## the reaction MoOCl4* → MoCl4* + O* on Si-terminated tetragonal MoSi2(112) precovered with 16.9 Si per nm², 1.24 nm² cell
RPBE//rev-vdW-DF2 results
remark: the surface itself rearranges; the layer rearranges into a lower form than its reference; the layer has a lower arrangement that the search missed; counts from the reactant's rearranged layer; only an estimate, as no saddle converged
E_a from the adsorbed reactant: 0.06 eV
reverse barrier referenced to the products adsorbed separately: 1.41 eV

## aqueous Si-O scission with HF2⁻ as the etching species (SiF3-OSi(OH)3 cluster for SiO2), no explicit water beyond the model, etchant concentration 1 mol·L⁻¹, associative mechanism
ωB97M-V/SMD//B3LYP-D4 results
remark: this method missed its lab check; with so few waters the separated reactants lie too high, so the etchant seems too reactive
ΔE_elec of the reactant complex vs. separated reactants: -51.9 kJ mol⁻¹
electronic energy of the first transition state (Si–F bond formation with hydrogen transfer) with respect to the isolated reactants: -47.6 kJ mol⁻¹
relative electronic energy of the first intermediate (adduct, separated reactants = 0): -84.3 kJ mol⁻¹
E_el(TS2) − E_el(separated reactants) for Si-F bond formation and H transfer: -25.3 kJ mol⁻¹
electronic energy ΔE of intermediate 2 (adduct) referenced to the free reactants: -112.0 kJ mol⁻¹
electronic energy of the third transition state (Si–O bond breaking) with respect to the separated reactants: -101.6 kJ mol⁻¹

## alpha-Al2O3 in R-3c, Ni on Al's site, net spin 1 μB at charge 0 and 2 μB at charge -1
HISS results
mass-weighted structural difference ΔQ = (Σ m_i ΔR_i²)^½ between charge states 0 and -1: 1.47 amu^½ Å
largest shift in atomic position between the relaxed 0 and -1 charge states: 0.13 Å

## the reaction Ir(CH2CHCH2)3* → Ir(CH2CHCH2)2(CH2CCH2)* + H* on Ir(111) precovered with 5.6 CO per nm², 1.61 nm² cell
harmonic transition-state theory on rev-vdW-DF2 results
remark: this method missed its lab check on clean surfaces' barriers; the barrier may be too low, as DFT didn't follow the whole path; any barrier to entering the layer is left out; may be too fast, as any rise to the separated fragments isn't counted
log₁₀ of the reaction probability per gas-surface collision at 300 °C, without blocking by the layer: 0.0

## 4H-SiC in P63mc, Mg on Si's site next to vanadium (V, which isn't a vacancy) on Si's site, 4H polytype, charge -2, spin 1/2, on the quasi-cubic site of Si and the quasi-cubic site of Si, about C1 symmetry, nucleus: Si with 4 C at 1.85 to 1.89 Å, 3.1 Å from the atom with the most spin
DD-PBE0 on HSE06 geometries results
Voronoi spin population of the atom: 0.008 electrons

## IrAl in Pm-3m, Si migration by the vacancy mechanism, on Ir's site, paired with a vacancy of Ir
RPBE on r2SCAN geometries results
remark: not checked against measurements; an upper bound; activation energies built on it missed their lab check
barrier to long-range 3D migration: 3.45 eV
peak energy of the highest impurity–vacancy exchange step, measured from the most strongly bound impurity–vacancy pair: 0.77 eV

## AlSb:C (F-43m, [C] = 1.1×10²¹ cm⁻³, 6.25% of the Sb sublattice), periodically repeated neutral impurity, at the pure host's r2SCAN+rVV10 lattice constants, SOC not included
TASK on r2SCAN geometries results
remark: not checked against measurements
L-valley energy relative to the conduction band minimum in the undoped host: 0.373 eV
conduction band energy at the Γ point with respect to the CBM in the pristine host: 0.956 eV

## m-phase HfO2 (P21/c) containing aluminum at 12.5% and tungsten at 6.25% of all cations, zero stress, one Hf26Al4W2O64 special quasirandom structure (SQS)
HSE06 results
remark: not checked against measurements
calculated E_g (counting any defect levels): 4.1 eV

## Ru in P6_3/mmc, randomly placed S atoms on Ru sites, concentration of 6.2 per 100 host sites
r2SCAN on PBEsol geometries results
density of states at the Fermi level: 0.82 states/(eV atom)

## polar orthorhombic (Pca21) Hf0.5Zr0.5O2 with Sr on 6.25% of the cation sites and compensating vacancies on 3.12% of the O sites, (111) film at -2% biaxial strain, one quasi-random Hf15Zr15Sr2O62 cell, lowest unconstrained path found for polarization reversal in 32 formula units
r2SCAN+rVV10 results
transition-state cell volume normalised by the number of cation sites: 33.16 Å^3
calculated E_g (at the transition state): 4.4 eV

## (10-10) face of beta-Si3N4 carrying 4.5 NH2 and 4.5 NH groups per square nanometer, etch step (*N)3Si(NH2) + HF(g) + H2O(g) → (*N)3SiF + H2O(g) + NH3(g) (HF replacing NH2, with H2O as the proton's relay), simulation cell of 1.32 nm²
HSE06-D3(BJ)//r2SCAN+rVV10 with a CCSD(T) cluster correction results
remark: r2SCAN+rVV10 missed its lab check on barriers; a better way to the gas may need less
effective activation energy E_a,eff (largest rise from any state to any subsequent state, desorption included): 1.03 eV

## amorphous InGaZnO4, reaction In-O + H2S → In-SH + H-O of one molecule with one In-O bond, at one 2.09 Å bond picked for a low transition state, with the attacked In bonded to 5 O, and the leaving O to 1 Zn and 2 In at angles of 93° and 132° to the bond
PBE0-D3(BJ) on r2SCAN+rVV10 geometries results
remark: a learned potential made the glass
calculated supercell bandgap at the Γ point prior to insertion of the molecule: 3.42 eV
calculated band gap E_g of the simulation cell (Γ point, pre-reactive complex): 3.14 eV